Computed values

r2SCAN + spin-orbit coupling predicts that electron carriers in Ga2Te2S (space group Imm2) has a (S²σ/τ)_max at T = 300 K subject to abs(S) ≥ 100 μV/K of 7.4 ×10¹⁰ W/(m K² s) and a (S²σ/τ)_max at T = 600 K subject to abs(S) ≥ 100 μV/K of 59 ×10¹⁰ W/(m K² s). r2SCAN + spin-orbit coupling predicts that electron carriers in BiCa2F (space group P2_1/c) (remark: The undoped crystal's own electrons and holes change the coefficient by 10 μV/K or more up to 10¹⁸ per cm³ at 900 K, and the second set's often at heavier doping and lower temperature too. Those values hang on the gap, and on giving electrons and holes the same relaxation time. r2SCAN usually makes a gap too narrow) has a (S²σ/τ)_max at T = 300 K subject to abs(S) ≥ 100 μV/K of 6.6 ×10¹⁰ W/(m K² s). HSE06 + spin-orbit coupling gives electron carriers in α-ZrNI a highest power factor normalised by the relaxation time at 300 K of 6.2 ×10¹⁰ W/(m K² s), a highest power factor normalised by the relaxation time at 600 K of 12 ×10¹⁰ W/(m K² s) and a highest power factor normalised by the relaxation time at 900 K of 17 ×10¹⁰ W/(m K² s). HSE06 + spin-orbit coupling predicts that electron carriers in AuLaBa2O6 (space group Fm-3m) has a highest power factor normalised by the relaxation time at 300 K of 35 ×10¹⁰ W/(m K² s), a highest power factor normalised by the relaxation time at 600 K of 62 ×10¹⁰ W/(m K² s) and a highest power factor normalised by the relaxation time at 900 K of 84 ×10¹⁰ W/(m K² s). r2SCAN + spin-orbit coupling gives electrons in Cu2GaAlTe4 (space group I-4) (remark: The undoped crystal's own electrons and holes change the coefficient by 10 μV/K or more up to 10¹⁸ per cm³ at 900 K, and the second set's often at heavier doping and lower temperature too. Those values hang on the gap, and on giving electrons and holes the same relaxation time. r2SCAN usually makes a gap too narrow. HSE06 gives these bands a gap of 1.39 eV) a highest power factor normalised by the relaxation time at 300 K of 6.1 ×10¹⁰ W/(m K² s), a highest power factor normalised by the relaxation time at 600 K of 21 ×10¹⁰ W/(m K² s) and a highest power factor normalised by the relaxation time at 900 K of 36 ×10¹⁰ W/(m K² s). r2SCAN + spin-orbit coupling gives free holes in ThCu2K2S4 (space group C2/m) (remark: The undoped crystal's own electrons and holes change the coefficient by 10 μV/K or more up to 10¹⁸ per cm³ at 900 K, and the second set's often at heavier doping and lower temperature too. Those values hang on the gap, and on giving electrons and holes the same relaxation time. r2SCAN usually makes a gap too narrow. HSE06 gives these bands a gap of 1.95 eV) a highest power factor normalised by the relaxation time at 300 K of 12 ×10¹⁰ W/(m K² s), a highest power factor normalised by the relaxation time at 600 K of 18 ×10¹⁰ W/(m K² s) and a highest power factor normalised by the relaxation time at 900 K of 21 ×10¹⁰ W/(m K² s). r2SCAN + spin-orbit coupling gives holes in GeO (space group Pmn21) a highest power factor normalised by the relaxation time at 300 K of 7.2 ×10¹⁰ W/(m K² s), a highest power factor normalised by the relaxation time at 600 K of 21 ×10¹⁰ W/(m K² s) and a highest power factor normalised by the relaxation time at 900 K of 38 ×10¹⁰ W/(m K² s). HSE06 + spin-orbit coupling gives electron carriers in Ag3InP2O8 (space group C2/m) a highest power factor normalised by the relaxation time at 300 K of 2.7 ×10¹⁰ W/(m K² s), a highest power factor normalised by the relaxation time at 600 K of 7.7 ×10¹⁰ W/(m K² s) and a highest power factor normalised by the relaxation time at 900 K of 14 ×10¹⁰ W/(m K² s). HSE06 + spin-orbit coupling predicts that electron carriers in rhombohedral Bi2Se3 has a highest power factor normalised by the relaxation time at 300 K of 1.7 ×10¹⁰ W/(m K² s), a highest power factor normalised by the relaxation time at 600 K of 5.8 ×10¹⁰ W/(m K² s) and a highest power factor normalised by the relaxation time at 900 K of 11 ×10¹⁰ W/(m K² s). HSE06 + spin-orbit coupling predicts that electron carriers in RhInO3 perovskite has a highest power factor normalised by the relaxation time at 300 K of 12 ×10¹⁰ W/(m K² s), a highest power factor normalised by the relaxation time at 600 K of 29 ×10¹⁰ W/(m K² s) and a highest power factor normalised by the relaxation time at 900 K of 48 ×10¹⁰ W/(m K² s). HSE06 + spin-orbit coupling gives electron carriers in ordered Mg0.75Zn0.25S (space group P-43m) a (S²σ/τ)_max at T = 900 K subject to abs(S) ≥ 100 μV/K of 10 ×10¹⁰ W/(m K² s). r2SCAN + spin-orbit coupling predicts that electron carriers in BaGeSi3O9 (space group P-6c2) has a (S²σ/τ)_max at T = 900 K subject to abs(S) ≥ 100 μV/K of 16 ×10¹⁰ W/(m K² s). r2SCAN + spin-orbit coupling gives free holes in Sn2Ca6NF (space group Fm-3m) (remark: The undoped crystal's own electrons and holes change the coefficient by 10 μV/K or more up to 10¹⁸ per cm³ at 600 K and up to 10¹⁹ at 900 K, and the second set's often at heavier doping and lower temperature too. Those values hang on the gap, and on giving electrons and holes the same relaxation time. r2SCAN usually makes a gap too narrow. HSE06 gives these bands a gap of 0.51 eV) a highest power factor normalised by the relaxation time at 300 K of 4.3 ×10¹⁰ W/(m K² s), a highest power factor normalised by the relaxation time at 600 K of 18 ×10¹⁰ W/(m K² s) and a highest power factor normalised by the relaxation time at 900 K of 39 ×10¹⁰ W/(m K² s). r2SCAN + spin-orbit coupling predicts that free holes in PtCaSi (space group P2_13) (remark: The undoped crystal's own electrons and holes change the coefficient by 10 μV/K or more up to 10²¹ per cm³ at 300 K, up to 10²¹ at 600 K and up to 10²¹ at 900 K, and the second set's often at heavier doping and lower temperature too. Those values hang on the overlap, and on giving electrons and holes the same relaxation time. HSE06 gives these bands no gap) has a highest power factor normalised by the relaxation time at 300 K of 1.1 ×10¹⁰ W/(m K² s), a highest power factor normalised by the relaxation time at 600 K of 4.3 ×10¹⁰ W/(m K² s) and a highest power factor normalised by the relaxation time at 900 K of 9.5 ×10¹⁰ W/(m K² s). r2SCAN + spin-orbit coupling gives holes in Sr4Bi2O (space group I4mm) (remark: The undoped crystal's own electrons and holes change the coefficient by 10 μV/K or more up to 10¹⁸ per cm³ at 900 K, and the second set's often at heavier doping and lower temperature too. Those values hang on the gap, and on giving electrons and holes the same relaxation time. r2SCAN usually makes a gap too narrow. HSE06 gives these bands a gap of 0.88 eV) a (S²σ/τ)_max at T = 300 K subject to abs(S) ≥ 100 μV/K of 5.0 ×10¹⁰ W/(m K² s). r2SCAN + spin-orbit coupling predicts that holes in Ga2SbAs (space group I-42d) (remark: The undoped crystal's own electrons and holes change the coefficient by 10 μV/K or more up to 10¹⁸ per cm³ at 900 K, and the second set's often at heavier doping and lower temperature too. Those values hang on the gap, and on giving electrons and holes the same relaxation time. r2SCAN usually makes a gap too narrow. HSE06 gives these bands a gap of 0.97 eV) has a (S²σ/τ)_max at T = 300 K subject to abs(S) ≥ 100 μV/K of 4.8 ×10¹⁰ W/(m K² s), a (S²σ/τ)_max at T = 600 K subject to abs(S) ≥ 100 μV/K of 18 ×10¹⁰ W/(m K² s) and a (S²σ/τ)_max at T = 900 K subject to abs(S) ≥ 100 μV/K of 42 ×10¹⁰ W/(m K² s). HSE06 + spin-orbit coupling gives free holes in InNaSe2 (space group R-3m) a highest power factor normalised by the relaxation time at 300 K of 35 ×10¹⁰ W/(m K² s), a highest power factor normalised by the relaxation time at 600 K of 69 ×10¹⁰ W/(m K² s) and a highest power factor normalised by the relaxation time at 900 K of 99 ×10¹⁰ W/(m K² s). HSE06 + spin-orbit coupling gives free holes in MgLiAsO4 (space group Pnma) a highest power factor normalised by the relaxation time at 300 K of 8.1 ×10¹⁰ W/(m K² s), a highest power factor normalised by the relaxation time at 600 K of 18 ×10¹⁰ W/(m K² s) and a highest power factor normalised by the relaxation time at 900 K of 22 ×10¹⁰ W/(m K² s). HSE06 + spin-orbit coupling predicts that electron carriers in SnCdSbAs (space group Cc) has a highest power factor normalised by the relaxation time at 300 K of 0.49 ×10¹⁰ W/(m K² s), a highest power factor normalised by the relaxation time at 600 K of 1.6 ×10¹⁰ W/(m K² s) and a highest power factor normalised by the relaxation time at 900 K of 5.0 ×10¹⁰ W/(m K² s). HSE06 + spin-orbit coupling predicts that electrons in K2Se2 (space group P-62m) has a (S²σ/τ)_max at T = 300 K subject to abs(S) ≥ 100 μV/K of 15 ×10¹⁰ W/(m K² s). r2SCAN + spin-orbit coupling predicts that electron carriers in CaHI (space group P4/nmm) has a (S²σ/τ)_max at T = 300 K subject to abs(S) ≥ 100 μV/K of 6.1 ×10¹⁰ W/(m K² s) and a (S²σ/τ)_max at T = 600 K subject to abs(S) ≥ 100 μV/K of 23 ×10¹⁰ W/(m K² s). HSE06 + spin-orbit coupling gives electrons in Ca2Al2O5 (space group Ima2) a highest power factor normalised by the relaxation time at 300 K of 2.8 ×10¹⁰ W/(m K² s), a highest power factor normalised by the relaxation time at 600 K of 7.6 ×10¹⁰ W/(m K² s) and a highest power factor normalised by the relaxation time at 900 K of 13 ×10¹⁰ W/(m K² s). HSE06 + spin-orbit coupling predicts that free holes in Pd4TiZr2Sb4 (space group I-42m) has a highest power factor normalised by the relaxation time at 300 K of 10 ×10¹⁰ W/(m K² s), a highest power factor normalised by the relaxation time at 600 K of 29 ×10¹⁰ W/(m K² s) and a highest power factor normalised by the relaxation time at 900 K of 47 ×10¹⁰ W/(m K² s). r2SCAN + spin-orbit coupling gives electron carriers in Sr2BaS3 (space group P-3m1) a highest power factor normalised by the relaxation time at 300 K of 10 ×10¹⁰ W/(m K² s), a highest power factor normalised by the relaxation time at 600 K of 29 ×10¹⁰ W/(m K² s) and a highest power factor normalised by the relaxation time at 900 K of 49 ×10¹⁰ W/(m K² s).